Crystal; Space group; Method; Magnetization M [μB/atom]
In9Se8; P-6m2; r2SCAN+rVV10; 0.00
RbScO2; P63/mmc; r2SCAN+rVV10; 0.00
Nb11RuSi24; C222; r2SCAN; 0.00
Cu15Mg8GaSi8Se24S8; P1; r2SCANh; 0.00